Computed values

Compound; Case; Theory; Kinetic energy of W along the surface normal at t = 16.19 fs [eV]; Kinetic energy of W along the surface normal at t = 31.59 fs [eV]; Kinetic energy of W along the surface normal at t = 49.19 fs [eV]; Kinetic energy of W along the surface normal at t = 71.19 fs [eV]; Kinetic energy of W along the surface normal at t = 95.39 fs [eV]; Kinetic energy of W along the surface normal at t = 127.33 fs [eV]
initially bare W(110), then modified (added H: 7.1 per nm²); recoil ejection of W from the surface, kick along the outward normal to the W atom, which has 10 W-W and 3 W-H bonds to the surface and lies 1.07 Å below the highest atom, 0.85 nm² cell at 0 K, one trajectory after a recoil of 11.34 eV; r2SCAN molecular dynamics; 9.88; 8.29; 6.55; 4.51; 2.98; 1.88